[1-210] symmetric tilt grain boundary with (30-31) boundary plane in hcp Os
functional: DFT (r2SCAN)
remark: not checked against measurements
work of separation relative to the crystal's relaxed free surfaces: 5.51 J m⁻²
ideal work of cleavage of the bulk crystal on the GB planes: 7.68 J m⁻²